According to r2SCAN, Reuss's bound at 300 K, half-Heusler YPdSb has a Reuss bulk modulus K<sub>R</sub> at room temperature (r2SCAN) of 91.8 GPa. At the r2SCAN level, MgPd<sub>6</sub>BSb in F-43m, cubic shows a ΔE<sub>f</sub> of -0.46 eV atom⁻¹. At the r2SCAN level, L21 Co<sub>2</sub>TaAl shows a mean atomic volume of 13.0 Å^3/atom. At the r2SCAN+rVV10 level, KH4Cl5 in I-42m shows a ΔE<sub>f</sub> of -0.96 eV atom⁻¹. At the r2SCAN+rVV10 level, ZrNBr in R-3m, rhombohedral shows a volumetric mass density of 5.48 g/cm^3, an energy relative to the most stable decomposition products of -190 meV/atom and an atomization energy per atom of 6.03 eV atom⁻¹. At the PBE level, CoRuAl<sub>2</sub> in Fm-3m, cubic shows a ΔE<sub>f</sub> of -0.63 eV atom⁻¹. At the r2SCAN+rVV10 level, Li<sub>2</sub>BeZnSb<sub>2</sub> in P-4m2, tetragonal shows a ΔE<sub>f</sub> of -0.38 eV atom⁻¹. At the r2SCAN level, Ca<sub>2</sub>ZnSn<sub>3</sub> in P6<sub>3</sub>/mmc, hexagonal shows a volumetric mass density of 5.03 g/cm^3, an energy relative to the most stable decomposition products of 31 meV/atom, an atomization energy per atom of 3.11 eV atom⁻¹ and a density of states at the Fermi level of 0.10 per eV per atom.